Simulation summary

## ceria (CeO2), F interstitial defect
r²SCAN results
remark: the guest may have taken a host atom's site
F–Ce nearest-neighbour bond length for charge +3: 2.42 angstrom